Computed values

HSE06 on r2SCAN geometries run on interstitially incorporated Rh in amorphous TiO2, Fermi level at mid-gap (remark: not checked against measurements; a learned potential made the glass) finished: most stable charge state = 3 e